Relaxed structures from a DFT study of Co(iPr-dad)2 adsorbed on Co/Si-terminated CoSi(100) precovered with 1.9 N(CH3)2 per nm²

They can include metastable forms and reference structures, such as a clean host or a free molecule. Learned potentials proposed many of the starting structures, and made any amorphous part.

A slab (C22Co65H50N7Si64, net moment 1 μB), relaxed in rev-vdW-DF2 with the first 64 atoms held:
208
Lattice="12.4992 0 0 0 12.4992 0 0 0 32.5" pbc="T T F"
Co 0 2.219 6
Co 6.25 2.219 6
Co 3.125 5.344 6
Co 9.374 5.344 6
Co 0 8.469 6
Co 6.25 8.469 6
Co 3.125 11.594 6
Co 9.374 11.594 6
Si 0.983 0 6.055
Si 7.232 0 6.055
Si 4.107 3.125 6.055
Si 10.357 3.125 6.055
Si 0.983 6.25 6.055
Si 7.232 6.25 6.055
Si 4.107 9.374 6.055
Si 10.357 9.374 6.055
Si 4.687 0.58 6.874
Si 10.937 0.58 6.874
Co 2.468 1.562 6.929
Co 8.718 1.562 6.929
Si 1.562 3.704 6.874
Si 7.812 3.704 6.874
Co 5.593 4.687 6.929
Co 11.842 4.687 6.929
Si 4.687 6.829 6.874
Si 10.937 6.829 6.874
Co 2.468 7.812 6.929
Co 8.718 7.812 6.929
Si 1.562 9.954 6.874
Si 7.812 9.954 6.874
Co 5.593 10.937 6.929
Co 11.842 10.937 6.929
Co 4.687 2.468 8.21
Co 10.937 2.468 8.21
Co 1.562 5.593 8.21
Co 7.812 5.593 8.21
Co 4.687 8.718 8.21
Co 10.937 8.718 8.21
Co 1.562 11.842 8.21
Co 7.812 11.842 8.21
Si 0.58 1.562 8.264
Si 6.829 1.562 8.264
Si 3.704 4.687 8.264
Si 9.954 4.687 8.264
Si 0.58 7.812 8.264
Si 6.829 7.812 8.264
Si 3.704 10.937 8.264
Si 9.954 10.937 8.264
Co 5.344 0 9.139
Co 11.594 0 9.139
Si 3.125 0.983 9.084
Si 9.374 0.983 9.084
Co 2.219 3.125 9.139
Co 8.469 3.125 9.139
Si 0 4.107 9.084
Si 6.25 4.107 9.084
Co 5.344 6.25 9.139
Co 11.594 6.25 9.139
Si 3.125 7.232 9.084
Si 9.374 7.232 9.084
Co 2.219 9.374 9.139
Co 8.469 9.374 9.139
Si 0 10.357 9.084
Si 6.25 10.357 9.084
Co 0.013 2.218 10.436
Co 6.267 2.212 10.423
Co 3.139 5.337 10.421
Co 9.381 5.338 10.425
Co 0.012 8.467 10.416
Co 6.257 8.469 10.425
Co 3.133 11.595 10.422
Co 9.391 11.592 10.421
Si 0.98 0.005 10.489
Si 4.114 3.12 10.483
Si 10.364 3.115 10.492
Si 0.98 6.242 10.486
Si 7.238 6.245 10.488
Si 4.112 9.374 10.488
Si 10.354 9.368 10.489
Si 7.233 12.49 10.491
Si 4.711 0.567 11.312
Si 10.943 0.573 11.319
Co 2.481 1.55 11.325
Co 8.733 1.537 11.309
Si 1.58 3.687 11.316
Si 7.809 3.697 11.304
Co 11.867 4.649 11.344
Co 5.614 4.662 11.303
Si 4.682 6.823 11.298
Si 10.953 6.806 11.302
Co 2.482 7.782 11.305
Co 8.74 7.782 11.342
Si 1.561 9.94 11.288
Si 7.832 9.936 11.307
Co 11.844 10.916 11.322
Co 5.611 10.917 11.354
Co 4.737 2.484 12.597
Co 10.986 2.5 12.631
Co 1.592 5.594 12.588
Co 7.852 5.638 12.625
Co 10.959 8.707 12.589
Co 4.724 8.757 12.618
Co 7.832 11.839 12.599
Co 1.595 11.863 12.599
Si 9.946 4.678 12.737
Si 6.823 7.806 12.734
Si 3.7 10.922 12.734
Si 0.596 1.542 12.841
Si 6.845 1.521 12.843
Si 3.724 4.667 12.805
Si 0.585 7.769 12.826
Si 9.951 10.89 12.837
Si 9.448 0.942 13.448
Co 8.446 3.075 13.411
Co 5.322 6.201 13.403
Co 2.199 9.317 13.392
Si 0.094 10.277 13.432
Si 3.214 0.928 13.451
Co 2.229 3.059 13.473
Si 6.345 4.074 13.462
Co 11.555 6.192 13.461
Si 3.212 7.19 13.457
Co 8.433 9.316 13.477
Co 11.572 12.421 13.451
Co 5.283 12.467 13.525
Si 0.109 4.057 13.585
Si 9.483 7.168 13.61
Si 6.347 10.276 13.597
N 11.965 4.949 15.095
N 8.833 8.053 15.109
N 5.721 11.157 15.098
H 2.521 3.752 15.219
H 10.157 3.85 15.305
H 6.962 7.059 15.295
H 3.795 10.273 15.31
H 1.335 5.902 15.427
H 10.739 8.925 15.426
H 7.67 11.942 15.407
H 11.965 12.135 15.357
H 2.27 2.023 15.822
H 4.679 2.68 15.819
C 10.876 4.412 15.922
C 7.729 7.535 15.927
C 4.604 10.684 15.933
H 12.004 1.354 15.952
C 0.405 5.678 15.968
C 9.847 8.644 16.001
C 6.779 11.673 15.99
C 2.586 3.037 16.091
H 4.399 5.126 16.132
H 1.65 0.053 16.308
C 12.019 0.3 16.262
H 12.451 6.633 16.286
H 10.34 5.239 16.422
H 6.408 0.061 16.525
H 7.259 8.359 16.493
H 9.438 9.548 16.486
H 4.209 11.523 16.533
C 4.008 3.045 16.625
H 8.099 6.779 16.645
H 4.948 9.887 16.62
H 0.684 10.308 16.638
H 11.28 3.732 16.697
H 7.054 10.905 16.74
H 11.107 0.083 16.839
H 1.871 3.416 16.836
H 10.138 7.924 16.791
H 0.635 5.087 16.873
C 4.446 4.461 17.012
C 0.805 12.446 17.014
H 5.481 4.469 17.388
C 0.791 10.992 17.496
H 6.226 2.087 17.634
N 4.101 2.109 17.75
H 3.788 4.869 17.795
H 1.729 10.751 18.016
N 1.082 0.875 18.126
C 5.326 1.718 18.136
H 12.451 10.821 18.19
H 11.529 0.965 18.724
C 0.055 1.31 18.875
Co 2.736 1.431 18.887
C 5.349 0.813 19.197
H 2.167 5.19 19.229
H 3.474 10.335 19.427
H 6.267 0.394 19.619
H 5.238 10.5 19.608
N 4.137 0.476 19.674
C 0.383 2.252 19.856
N 1.677 2.594 19.916
H 0.559 5.065 19.984
C 4.279 10.565 20.142
H 4.127 3.761 20.168
C 1.64 5.038 20.183
H 12.139 2.697 20.527
C 4.071 11.963 20.736
C 2.056 3.7 20.807
H 1.904 11.885 20.777
H 1.891 5.873 20.855
H 4.27 9.801 20.935
C 3.55 3.666 21.101
C 2.74 12.055 21.474
H 4.892 12.163 21.453
H 3.84 2.72 21.579
H 1.5 3.576 21.759
H 3.826 4.496 21.769
H 2.603 0.546 21.93
H 2.688 11.294 22.267
